DFT results

formula & space group & functional & result \\
\hline
LiCdInTe₃ & P1, No. 1 & MACE-MPA-0 (machine-learned potential) & arithmetic mean of the Voigt and Reuss shear moduli 11.45 GPa; isotropic Young's modulus in the Voigt–Reuss–Hill (VRH) scheme 30.14 GPa; Poisson's ratio (Voigt–Reuss–Hill average) 0.316; longitudinal wave velocity of the polycrystalline aggregate 2.933 km s⁻¹; transverse wave speed c_T in a polycrystalline solid 1.521 km s⁻¹; Debye temperature derived from elastic moduli 155.7 K \\
Y₂AlCo₂Ir & C2/m, No. 12 & MACE-MPA-0 (machine-learned potential) & arithmetic mean of the Voigt and Reuss shear moduli 42.43 GPa; isotropic Young's modulus in the Voigt–Reuss–Hill (VRH) scheme 113.8 GPa; maximum zone-centre vibrational frequency of the computational cell 311.5 cm⁻¹; excess enthalpy over a mechanical mixture of R-3m Y₂AlCo₃ and R-3m Y₂AlIr₃ -39.37 meV per atom; Poisson's ratio (Voigt–Reuss–Hill average) 0.341; longitudinal wave velocity of the polycrystalline aggregate 4.565 km s⁻¹ \\
ZrTaNi₄Si₄ & Cmmm, No. 65 & PET-OMat-S (machine-learned potential) & arithmetic mean of the Voigt and Reuss shear moduli 68.91 GPa; isotropic Young's modulus in the Voigt–Reuss–Hill (VRH) scheme 183.5 GPa; maximum zone-centre vibrational frequency of the computational cell 523.0 cm⁻¹; excess enthalpy over a mechanical mixture of I4/mmm TaNi₂Si₂ and I4/mmm ZrNi₂Si₂ 5.312 meV per atom; Poisson's ratio (Voigt–Reuss–Hill average) 0.331; longitudinal wave velocity of the polycrystalline aggregate 5.943 km s⁻¹ \\
Ti₄Ag₃AuZn₈ & I4/mmm, No. 139 & MACE-MPA-0 (machine-learned potential) & arithmetic mean of the Voigt and Reuss shear moduli 42.22 GPa; isotropic Young's modulus in the Voigt–Reuss–Hill (VRH) scheme 111.6 GPa; maximum zone-centre vibrational frequency of the computational cell 209.3 cm⁻¹; Poisson's ratio (Voigt–Reuss–Hill average) 0.322; longitudinal wave velocity of the polycrystalline aggregate 4.505 km s⁻¹; transverse wave speed c_T in a polycrystalline solid 2.309 km s⁻¹ \\
Bi₃SbSe₆ & P2₁/m, No. 11 & MACE-MPA-0 (machine-learned potential) & arithmetic mean of the Voigt and Reuss shear moduli 8.00 GPa; isotropic Young's modulus in the Voigt–Reuss–Hill (VRH) scheme 21.32 GPa; Poisson's ratio (Voigt–Reuss–Hill average) 0.332; longitudinal wave velocity of the polycrystalline aggregate 2.203 km s⁻¹; transverse wave speed c_T in a polycrystalline solid 1.106 km s⁻¹; Debye temperature derived from elastic moduli 117.5 K \\
ordered Al₀.₇₅Ga₀.₂₅Sb & P-43m, No. 215 & PET-MAD-S 1.6 (machine-learned potential) & arithmetic mean of the Voigt and Reuss shear moduli 26.41 GPa; isotropic Young's modulus in the Voigt–Reuss–Hill (VRH) scheme 67.43 GPa; elastic modulus C11 73.77 GPa; elastic modulus C12 38.67 GPa; elastic modulus C44 34.73 GPa; Poisson's ratio (Voigt–Reuss–Hill average) 0.277 \\
MnFePtAl3 & I4/mmm & PET-OMat-S (machine-learned potential) & arithmetic mean of the Voigt and Reuss shear moduli 50.67 GPa; isotropic Young's modulus in the Voigt–Reuss–Hill (VRH) scheme 137.9 GPa; maximum zone-centre vibrational frequency of the computational cell 363.9 cm⁻¹; excess enthalpy over a mechanical mixture of P4/mmm Fe₂PtAl₃ and P4/mmm Mn₂PtAl₃ 17.03 meV per atom; Poisson's ratio (Voigt–Reuss–Hill average) 0.361; longitudinal wave velocity of the polycrystalline aggregate 5.306 km s⁻¹ \\
Cs₄BeAsP & R3m, No. 160 & PBE0+SOC & arithmetic mean of the Voigt and Reuss shear moduli 6.38 GPa; isotropic Young's modulus in the Voigt–Reuss–Hill (VRH) scheme 16.61 GPa; maximum zone-centre vibrational frequency of the computational cell 820.7 cm⁻¹; excess enthalpy over a mechanical mixture of R-3m Cs₄BeP₂ and R-3m Cs₄BeAs₂ 0.344 meV per atom; Poisson's ratio (Voigt–Reuss–Hill average) 0.303; longitudinal wave velocity of the polycrystalline aggregate 2.490 km s⁻¹ \\
Ga₅N₂P₂Sb & R3m, No. 160 & DFT (PBEsol) & arithmetic mean of the Voigt and Reuss shear moduli 35.41 GPa; isotropic Young's modulus in the Voigt–Reuss–Hill (VRH) scheme 93.18 GPa; elastic modulus C11 135.9 GPa; elastic modulus C12 55.29 GPa; elastic modulus C13 51.93 GPa; elastic modulus C33 171.0 GPa \\
LiLuSeS & P1 & hybrid DFT (HSE06) & arithmetic mean of the Voigt and Reuss shear moduli 29.95 GPa; isotropic Young's modulus in the Voigt–Reuss–Hill (VRH) scheme 74.51 GPa; excess enthalpy over a mechanical mixture of R-3m LiLuS₂ and R-3m LiLuSe₂ 6.240 meV per atom; Poisson's ratio (Voigt–Reuss–Hill average) 0.244; longitudinal wave velocity of the polycrystalline aggregate 3.892 km s⁻¹; transverse wave speed c_T in a polycrystalline solid 2.266 km s⁻¹ \\
Zr₃Co₂RhCu₃Si₆ & F222, No. 22 & MACE-MPA-0 (machine-learned potential) & arithmetic mean of the Voigt and Reuss shear moduli 79.56 GPa; isotropic Young's modulus in the Voigt–Reuss–Hill (VRH) scheme 204.9 GPa; maximum zone-centre vibrational frequency of the computational cell 447.0 cm⁻¹; excess enthalpy over a mechanical mixture of I-4m2 ZrRhCuSi₂ and I-4m2 ZrCoCuSi₂ 2.985 meV per atom; Poisson's ratio (Voigt–Reuss–Hill average) 0.288; longitudinal wave velocity of the polycrystalline aggregate 6.340 km s⁻¹ \\
Pd₄Ni₅ & I4/mmm, No. 139 & MEAM (force field) & arithmetic mean of the Voigt and Reuss shear moduli 67.73 GPa; isotropic Young's modulus in the Voigt–Reuss–Hill (VRH) scheme 181.4 GPa; elastic modulus C11 294.8 GPa; elastic modulus C12 105.5 GPa; elastic modulus C13 160.8 GPa; elastic modulus C33 246.1 GPa \\
Hf₂B₃ & Cmcm, No. 63 & PET-MAD-S 1.6 (machine-learned potential) & arithmetic mean of the Voigt and Reuss shear moduli 186.4 GPa; isotropic Young's modulus in the Voigt–Reuss–Hill (VRH) scheme 417.7 GPa; Poisson's ratio (Voigt–Reuss–Hill average) 0.120; longitudinal wave velocity of the polycrystalline aggregate 6.061 km s⁻¹; transverse wave speed c_T in a polycrystalline solid 3.981 km s⁻¹; Debye temperature derived from elastic moduli 583.8 K \\
Ni₃InAl₂ & P4/mmm, No. 123 & PET-OMat-S (machine-learned potential) & arithmetic mean of the Voigt and Reuss shear moduli 62.59 GPa; isotropic Young's modulus in the Voigt–Reuss–Hill (VRH) scheme 163.1 GPa; elastic modulus C11 186.2 GPa; elastic modulus C12 125.2 GPa; elastic modulus C13 102.0 GPa; elastic modulus C33 213.2 GPa \\
CaLa₃Pt₂Si₂ & Pm, No. 6 & PET-OMAD-S (machine-learned potential) & arithmetic mean of the Voigt and Reuss shear moduli 22.98 GPa; isotropic Young's modulus in the Voigt–Reuss–Hill (VRH) scheme 62.49 GPa; maximum zone-centre vibrational frequency of the computational cell 314.3 cm⁻¹; excess enthalpy over a mechanical mixture of P21/m Ca₂PtSi and P21/m La₂PtSi -16.90 meV per atom; Poisson's ratio (Voigt–Reuss–Hill average) 0.359; longitudinal wave velocity of the polycrystalline aggregate 3.717 km s⁻¹ \\
Cd2Hg3SeTe4 & C2 & PET-MAD-S 1.6 (machine-learned potential) & arithmetic mean of the Voigt and Reuss shear moduli 12.48 GPa; isotropic Young's modulus in the Voigt–Reuss–Hill (VRH) scheme 33.92 GPa; maximum zone-centre vibrational frequency of the computational cell 169.3 cm⁻¹; excess enthalpy over a mechanical mixture of I-4 Cd₅SeTe₄ and I-4 Hg₅SeTe₄ -1.832 meV per atom; Poisson's ratio (Voigt–Reuss–Hill average) 0.358; longitudinal wave velocity of the polycrystalline aggregate 2.865 km s⁻¹ \\